First-principles data

A Zn atom (bonded to 4 O; 3.98 Å from the defect) at interstitial H (charge -1; as H on metal; nearest metals In at 1.8 Å, Zn at 1.9 Å, Zn at 2.1 Å, Zn at 2.3 Å and In at 3.2 Å) in amorphous InGaZnO4 quenched at 3 K/ps was studied in HSE06 on r2SCAN geometries (remark: such values missed their lab check; a learned potential made the glass; usually not the lowest form at this charge; includes a lasting rearrangement of the glass), where its ⁶⁷Zn C_Q equals 14.1 MHz.

Within r2SCAN+rVV10, the reaction CH3O3S* + H2O → MeSO3H + OH* at a full inhibitor layer of methanesulfonic acid (bound by MeSO3H + OH* → CH3SO3* + H2O; 3.4 per nm²) on amorphous SiO2 with 4.1 OH/nm² (in-plane cell area 1.45 nm²) (remark: one patch of a glass that a learned potential made; the slab has a lower form) is found to have a partial charge of the reacting Si atom at the transition state from Bader analysis of 3.33 e and a partial charge of the reacting H atom at the transition state from Bader analysis of 0.66 e.